formula & case & method & remark & shortest distance across the site, Si-Si (charge state +2) [Å] \\
\hline
intact Si–Si bond close to the Si$_4$O$_5$N$_2$/Si(001) interface & Si side of interface 1, 1.0 Å in, 1×O + 3×Si bonding & HSE06 & one site in one model & 4.21 \\